Calculated properties

Task: estimate the ωB97M-V/C-PCM//B3LYP-D4 result for H2SO4-induced splitting of MoO2(OH)-OMoO2OH (MoO3 model cluster) at its Mo–O bond under aqueous conditions (3 more waters included explicitly, 1 mol dm⁻³ etchant with its components already associated, metal first takes up the new ligand) (remark: this method missed its lab check; no saddle was found, so a constrained structure stands in for it; in ωB97M-V/SMD it lies below a neighboring minimum, so is no barrier from that side; includes the metal's uptake of water; the metal may hold too few waters; forms with a further bridge, which can be much lower, were left out).
Answer: Gibbs energy of the second transition state relative to the separated reactants (Mo-O breaks, 25 °C) 27.3 kJ/mol

Q: What does HSE06 give for O_i–Ti_Hf in polar orthorhombic hafnium(IV) oxide (Pca21) (ground-state configuration in each charge state) (remark: it may have changed its form; not checked against measurements)?
A: The transition level above the valence band top at +2% biaxial strain in the (001) plane (0/-2) is 2.401 eV.

Q: What does ωB97M-V//ωB97X-V give for gaseous Mo(acac)2(OH)2 (acac: acetylacetonate)?
A: The ground-state spin multiplicity is 3.

Task: estimate the a collision-limit estimate on CCSD(T)//PBE0-D3(BJ) result for the gas-phase reaction MnH(CO)5 → Mn(CO)5 + H (remark: not checked against measurements; a large T1 diagnostic).
Answer: log10 of an upper bound on the high-pressure rate constant in s⁻¹ (200 °C) -15.5, log10 of an upper bound on the high-pressure rate constant in s⁻¹ (300 °C) -9.9 and log10 of an upper bound on the high-pressure rate constant in s⁻¹ (400 °C) -5.9

Task: estimate the r2SCAN+rVV10 result for the reaction Ru(PhEt)(Et-chd) → Ru(PhEt)* + Et-chd* (Ru(PhEt)(Et-chd) = (1-ethyl-1,4-cyclohexadiene)(ethylbenzene)ruthenium) at a full inhibitor layer of (dimethylamino)trimethylsilane (bound by SiMe3(NMe2) → SiC5H14N* + ½ H2; 1.9 per nm²), less one molecule per cell, on clean Ru(0001) (in-plane cell area 1.57 nm²) (remark: not checked against measurements; the inhibitors move aside, over an unknown barrier).
Answer: reaction energy (from the separated reactants to the adsorbed products) -1.78 eV

Q: What does a collision-limit estimate on r2SCAN-D4//PBE0-D3(BJ) give for the gas-phase reaction InCl2(OAc) → InCl2 + OAc (remark: not checked against measurements)?
A: The log10 of an upper bound on the high-pressure rate constant in s⁻¹ (200 °C) is -19.8, the log10 of an upper bound on the high-pressure rate constant in s⁻¹ (300 °C) is -12.9 and the log10 of an upper bound on the high-pressure rate constant in s⁻¹ (400 °C) is -8.1.

Q: What does r2SCAN+rVV10//rev-vdW-DF2 give for rhombohedral cobaltic fluoride (CoF3) (R-3c) (remark: not checked against measurements; open d shells are described poorly without a U)?
A: The harmonic free energy of formation at 200 °C (from solid Co and F2 gas at 1 bar) is -1.854 eV/atom, the harmonic free energy of formation at 300 °C (from solid Co and F2 gas at 1 bar) is -1.789 eV/atom and the harmonic free energy of formation at 400 °C (from solid Co and F2 gas at 1 bar) is -1.724 eV/atom.

Q: What does HSE06 give for fluorine substituting for oxygen in amorphous indium gallium zinc oxide (In:Ga:Zn = 1:3:2) (threefold O site in the pristine host, with Ga at 1.85 Å and In at 2.09 and 2.09 Å) (remark: a learned potential made the glass; not checked against measurements; one site in one model)?
A: The transition level below conduction band (+1/-1) is -0.21 eV.

Q: What does r2SCAN give for cubic elemental tantalum (Ta) (Im-3m) (sheared along [-1-11] on the (112) plane with hydrostatic pressure held at 4 GPa, remaining stresses relaxed, stress and strain referenced to the hydrostatically compressed crystal) (remark: past the first instability in r2SCAN)?
A: The strain normal to the plane (at 17.5% shear strain) is 0.9 %, the strain normal to the plane (at 19.3% shear strain) is 1.0 %, the strain normal to the plane (at 21% shear strain) is 1.2 %, the strain normal to the plane (at 22.8% shear strain) is 1.4 % and the strain normal to the plane (at 24.5% shear strain) is 1.6 %.

Task: estimate the r2SCAN+rVV10 result for Ru(EtCp)2 adsorbed on bare rutile TiO2(110) (adsorbed without dissociation, 0.87/nm²) (remark: not checked against measurements; depends on the slab's thickness).
Answer: adsorption energy (negative if bound) -1.21 eV

Task: estimate the optB88-vdW//rev-vdW-DF2 result for the SiHF2 adsorbate on (021)-oriented C49 TiSi2 terminated by its Si plane (lattice constants a < c < b) (remark: the same calculation in rev-vdW-DF2 missed its lab check).
Answer: formation energy (against HF(g), SiH4(g) and H2(g)) -3.26 eV

Q: What does rev-vdW-DF2 on r2SCAN+rVV10 geometries give for one Kr atom in organosilicate glass (SiCOH) with CH3/Si = 1/3 (Si30C10O55H30 model) (energetically preferred site in one glass model, centered 3.23 Å from the nearest atom of the unperturbed network, closest approach Kr–H at 3.25 Å) (remark: not checked against measurements; the glass is a bond-switching model)?
A: The solution energy (from the free gas, negative if bound) is -0.28 eV.